[r²SCAN] orthorhombic LaMnO3, (121) surface: work function = 4.2 eV
[r2SCAN+rVV10] ThSc3P4 in Cmmm, No. 65, (201) surface: work function = 3.6 eV
[r²SCAN] MoGa2 in Fddd, No. 70, (301) surface: work function = 4.3 eV
[r²SCAN] AuTa11N12 in R32, No. 155, (10-10) surface: work function = 4.2 eV
[r²SCAN] Tc5Si3 in I4/mcm, (110) surface: work function = 4.9 eV
[r²SCAN] Ta2CuGa3 in P6_3/mmc, No. 194, (21-30) surface: work function = 4.3 eV
[r²SCAN] ZrGa3 in I4/mmm, No. 139, (101) surface: work function = 4.5 eV
[r²SCAN] HfBeSi in P6_3/mmc, No. 194, (11-24) surface: work function = 4.3 eV
[r²SCAN] Ti3Pb in P6_3/mmc, No. 194, (0001) surface: work function = 4.1 eV
[r²SCAN] TaNb2Au in Cmmm, No. 65, (001) surface: work function = 4.0 eV
[r2SCAN+rVV10] NiOsSb4 in P2/m, No. 10, (010) surface: work function = 4.6 eV
[r²SCAN] Ir2ZnSi in P4/mmm, (103) surface: work function = 4.7 eV